Crystal & Symmetry & Case & Method & Remark & Isotropic component of the chromium-53 hyperfine tensor [MHz] & Axial part (A∥ − A_iso)/2 of the ⁵³Cr hyperfine tensor [MHz] \\
\hline
wurtzite GaN & P63mc & Cr on Ga's site, charge -1, spin 2, about C3v symmetry, nucleus: Cr with 4 N at 2.02 to 2.10 Å, part of the defect and with the most spin & PBEsol on HSE06 geometries & transition-metal guests' couplings missed their lab check; the orbital term is left out, and may be large & 17.9 & 5.61 \\
cubic boron nitride & - & Cr_B defect, charge 0, spin 3/2, about C2v symmetry, nucleus: Cr with 4 N at 1.81 to 1.82 Å, part of the defect and with the most spin & DD-PBE0 on HSE06 geometries & transition-metal guests' couplings missed their lab check; the orbital term is left out, and may be large & 16.3 & 5.24 \\
zinc-blende Si0.5Ge0.5 & - & Cr_i defect, an ordered alloy, charge +1, spin 5/2, about Td symmetry, nucleus: Cr with 4 Si at 2.51 Å and 6 Ge at 2.81 to 2.82 Å, part of the defect and with the most spin & HSE06 & transition-metal guests' couplings missed their lab check; the orbital term is left out, and may be large & 18.7 & 0.00 \\